First-principles data

r²SCAN+rVV10 gives SnGe3Se4 [No. 31] an in-plane conduction-band effective mass of 0.49 m_e, a density of states effective mass for electrons of 0.78 m_e, a 300 K effective density of conduction-band states NC of 1.7e+19 cm⁻³, an energy separation between the two lowest conduction bands of 0.91 eV, a mh* of 0.57 m_e and a hole eff. mass (in-plane) of 0.83 m_e.